Simulation summary

B2 CoSi by PBEsol -> volume 10 Å³/atom
AlCu2InTe4 in I-4, #82, +2.4% uniaxial strain parallel to [110] by optB88-vdW -> volume 30 Å³/atom
HfNb in Cmmm, #65 by PBE -> volume 20 Å³/atom
As4In5N in R3m, #160 by r2SCAN -> volume 26 Å³/atom
Al3AsP2 in Imm2, #44 by r2SCAN -> volume 21 Å³/atom
Mg4O8SnZr in P2/m, #10 by MACE-MPA-0+D3(BJ) (machine-learned potential) -> volume 11 Å³/atom
AgCo2Pd in P2/m, #10, +0.5% uniaxial strain parallel to [001] by EAM (force field) -> volume 14 Å³/atom
S5Se3Sn4 in Pm, #6, Pm-ordered, unlike-pair fraction 50% by PBE+D3(BJ) -> volume 24 Å³/atom